DFT results

formula; case; method; remark; result
(001)-oriented SrTiO3/SrHfO3 perovskite superlattice; 2 and 2 cation planes in turn, stress-free, space group Pmc21, pseudocubic axes a ≤ b, single domain at 0 K and fixed strain; r2SCAN+rVV10 with PBEsol's Born charges and ε∞; "this method missed its lab check; the cell is polar, so this may be a frozen ferroelectric's response; omits the quantum motion that keeps real SrTiO3 non-polar"; "permittivity between fields of ±1 MV/cm (normal to the layers) 42.0; polarization induced by 1 MV/cm (normal to the layers) 3.63 μC/cm²; energy density stored at 1 MV/cm (normal to the layers) 1.81 J/cm³"
rutile TiO2 with 1 B for Ti and 1 F for O in 16 formula units; lowest arrangement found, stress-free, space group P1, the ideal rutile cell's axes a ≤ b, single domain at 0 K and fixed strain; DFT-LDA; "the same calculation in r2SCAN+rVV10 missed its lab check; the rutile cell can't hold a distortion that may lower it; the cell is polar, so this may be a frozen ferroelectric's response; undoped rutile TiO2 comes out much too soft"; "permittivity between fields of ±1 MV/cm (along c) 137; polarization induced by 1 MV/cm (along c, in the stiffer sense) 11.96 μC/cm²; energy density stored at 1 MV/cm (along c, in the stiffer sense) 5.79 J/cm³; polarization induced by 1 MV/cm (along c, in the softer sense) 12.18 μC/cm²; energy density stored at 1 MV/cm (along c, in the softer sense) 5.90 J/cm³"
(Al, Ta) co-doped BaZrO3 perovskite (1 Al and 1 Ta on Zr sites per 8 f.u.); lowest arrangement found, stress-free, space group Pm-3m, pseudocubic axes a ≤ b ≤ c, single domain at 0 K and fixed strain; DFT (PBEsol); "not checked against measurements; its symmetry isn't settled"; "permittivity between fields of ±1 MV/cm (along c) 61.7; polarization induced by 1 MV/cm (along c) 5.38 μC/cm²; energy density stored at 1 MV/cm (along c) 2.63 J/cm³"
(La, Li) co-doped SrZrO3 perovskite (1 La and 1 Li on Sr sites per 8 f.u.); lowest arrangement found, stress-free, space group Pm, pseudocubic axes a ≤ b ≤ c, single domain at 0 K and fixed strain; DFT-LDA; "not checked against measurements; the cell is polar, so this may be a frozen ferroelectric's response"; "permittivity between fields of ±1 MV/cm (along a) 35.1; polarization induced by 1 MV/cm (along a, in the stiffer sense) 2.97 μC/cm²; energy density stored at 1 MV/cm (along a, in the stiffer sense) 1.47 J/cm³; polarization induced by 1 MV/cm (along a, in the softer sense) 3.07 μC/cm²; energy density stored at 1 MV/cm (along a, in the softer sense) 1.55 J/cm³"
perovskite CaTiO3 doped with La and K on the Ca site (1 and 1 per 8 formula units, respectively); lowest arrangement found, stress-free, space group R3, pseudocubic axes a ≤ b ≤ c, single domain at 0 K and fixed strain; DFT (PBEsol); "the same calculation in r2SCAN+rVV10 missed its lab check; the perovskite cell's tilts and polarity may come from its cation order; seems to include a switch that may be irreversible; the cell is polar, so this may be a frozen ferroelectric's response; r2SCAN+rVV10 overestimates undoped CaTiO3's permittivity"; "permittivity between fields of ±1 MV/cm (along c) 338; polarization induced by 1 MV/cm (along c, in the stiffer sense) 7.42 μC/cm²; energy density stored at 1 MV/cm (along c, in the stiffer sense) 3.41 J/cm³; polarization induced by 1 MV/cm (along c, in the softer sense) 52.23 μC/cm²; energy density stored at 1 MV/cm (along c, in the softer sense) 3.39 J/cm³"
(Sc + Cl)-doped rutile TiO2 (16-f.u. cell, 1 Ti replaced with Sc, 1 O replaced with Cl); lowest arrangement found, stress-free, space group Cm, the ideal rutile cell's axes a ≤ b, single domain at 0 K and fixed strain; DFT-LDA; "the same calculation in r2SCAN+rVV10 missed its lab check; the rutile cell can't hold a distortion that may lower it; the cell is polar, so this may be a frozen ferroelectric's response; undoped rutile TiO2 comes out much too soft"; "permittivity between fields of ±1 MV/cm (along c) 157; polarization induced by 1 MV/cm (along c, in the stiffer sense) 13.52 μC/cm²; energy density stored at 1 MV/cm (along c, in the stiffer sense) 6.60 J/cm³; polarization induced by 1 MV/cm (along c, in the softer sense) 14.14 μC/cm²; energy density stored at 1 MV/cm (along c, in the softer sense) 6.99 J/cm³"